Calculated properties

formula & symmetry & system & method & remark & result \\
\hline
LiHf2N3 & C2/m & neutral nitrogen vacancy defect, μ_N at the N-rich limit & DFT (r2SCAN) & - & energy of formation 3.12 eV \\
MgCd3O4 & Cmmm & - & DFT (r2SCAN) & - & magnetic moment per atom 0.00 Bohr magnetons per atom \\
WMo2B2 & P4/mbm & slab: large & RPBE & +1.41 eV on another face & RPBE adsorption energy of C 1.81 eV \\
(21-30) LiCu3Zr2O6 surface & P63/mcm & - & DFT (r2SCAN) & may be polar & specific surface energy 1.04 J/m2 \\
(10-12) AcSn3 surface & P63/mmc & - & DFT (r2SCAN) & - & specific surface energy 0.49 J/m2 \\
(100) Ga2AlN3 surface & Cmc21 & - & r2SCAN+rVV10 & - & specific surface energy 2.21 J/m2 \\
Na3Cu(NO3)4 & R-3 & - & r2SCAN+U+rVV10 & - & shear modulus 16 GPa; Young's modulus of elasticity 44 GPa \\
Mg3BeTe4 & I-42m & - & DFT (r2SCAN) & - & bulk modulus K 42 GPa \\
TiSn2O6 & Pbcn & (210) surface & DFT (r2SCAN) & - & specific surface energy 1.44 J/m2 \\
SnGe2O6 & P42/mnm & - & DFT (r2SCAN) & - & electronic contribution to the dielectric constant from r2SCAN 4.09 \\
(110) chalcopyrite LiInSe2 surface & I-42d & - & DFT (r2SCAN) & - & ionization potential (IP) 6.22 eV \\
YRhO3 & Cmcm & - & DFT (r2SCAN) & - & formation energy from the elements -2.41 eV per atom \\